Computed values

HSE06-D3(BJ)//r²SCAN+rVV10 gives the reaction O-Mn(EtCp)* + N2H4 → O-Mn(NHNH2)* + EtCpH (co-reactant's ligand exchange; following O-H* + Mn(EtCp)2 → O-Mn(EtCp)* + EtCpH; the grafted Mn is bonded to one O and one OH of the surface) on α-cristobalite SiO2(101) with 4.9 single silanols per nm² (1.63 nm² cell) (remark: r2SCAN+rVV10 missed its lab check on barriers) an energy barrier measured from the adsorbed state of 1.10 eV, a transition-state energy relative to the separated reactants of 0.20 eV, an E_a,rev (from adsorbed products) of 0.23 eV and an energetic span δE, max(E_j − E_i) with state j after state i, desorption included of 1.77 eV.

HSE06-D3(BJ)//r²SCAN+rVV10 predicts that the reaction I* + H* → HI(g) (recombinative desorption) at the two atoms of one dimer (Ge-I and Ge-H) on otherwise uncovered germanium (001) surface with 2×1 periodicity (in-plane supercell area 2.56 nm²) (remark: r2SCAN+rVV10 missed its lab check on barriers; a lower path may exist; no saddle was found) has a forward reaction barrier, E_a,fwd of 2.28 eV.